Computed values

With r²SCAN with HSE06 band edges, we obtain for an O interstitial in potassium sodium beryllium oxide K2Na4Be2O5 in P42/mnm, no. 136 (at the allowed chemical potentials that minimize its formation energy) (remark: further charges may be stable) a formation energy at the VBM for charge state 0 of 1.30 eV, a formation energy at the VBM for charge state -1 of 3.86 eV and a formation energy at the VBM for charge state -2 of 6.35 eV.
Calculations on a vacancy on the O sublattice in Tm4O4(BO3)Cl in P21/c, no. 14 (at (0.08, 0.62, 0.59) on a 4e lattice site) with HSE06 (remark: further charges may be stable; 4f levels left out) yield a (−1/−2) double acceptor level above the valence band of 6.09 eV and a (−1/−2) double acceptor level below the conduction band of 0.45 eV.
With r2SCAN, we obtain for ScIn(BO3)2(01-12) surface in R-3, no. 148 (top layer half a plane of O, then half a plane of B2O2, half a plane of O and ScIn) an outward displacement of the outermost O atoms relative to the slab centre of -1.88 Å.
Calculations on chalcopyrite MgSnSb2(1 0 1) surface (top layer half a plane of Sb, then Mg, Sb and Sn, from the bulk band edges) with HSE06 yield an electron affinity of 3.60 eV.
Calculations on the (10-12) facet of strontium calcium vanadium fluoride SrCaVF6 in P-31c, no. 163 (top layer 2 F, then F) with r²SCAN+U yield a local magnetic moment of the topmost V atoms of 2.22 μB.
Calculations on the (01-12) facet of titanium vanadium oxide TiVO3 in R-3, no. 148 (top layer O, then O and TiV, from the bulk band edges) with HSE06 yield an electron affinity of 2.56 eV.
Calculations on the (10-11) facet of barium titanium oxide BaTiO3 in P63/mmc, no. 194 (top layer BaO2 (out of BaO3), then Ba, from the bulk band edges) with HSE06 yield an electron affinity of 1.85 eV. In the lab, BaTiO3 (phase not stated) shows an electron affinity of 3.82 eV (conduction band minimum relative to vacuum).
With r²SCAN+rVV10 with HSE06 band edges, we obtain for Cu on the In site in CuInGeSe4 in I-4, no. 82 (at the allowed chemical potentials that minimize its formation energy) (remark: further charges may be stable) an E_form (EF at midgap) of 0.53 eV.
With r2SCAN, we obtain for a neutral vacancy on the Te sublattice in PdIrTeO6 in P-31c, no. 163 (Te-rich) an unrelaxed defect formation energy of 7.17 eV and a total magnetic moment change ΔM of -5.9 μB.
Calculations on AgOCN(1 0 0) surface in P21/m, no. 11 (top layer O, then C) with r²SCAN+rVV10 yield an E_surf of 0.25 J/m².
With r2SCAN, we obtain for the (10-12) facet of bismuth aluminum iridium oxide BiAlIrO6 in P-31c, no. 163 (top layer 2 O, then 2 O and AlIr) a local magnetic moment of the topmost Ir atoms of 0.21 μB.
With HSE06, we obtain for an Al substitutional on Zn in Sr2ZnSi2O7 in P-421m, no. 113 (remark: further charges may be stable) a (+1/−1) transition level above the valence band of 5.68 eV and a (+1/−1) transition level below the conduction band of 0.13 eV.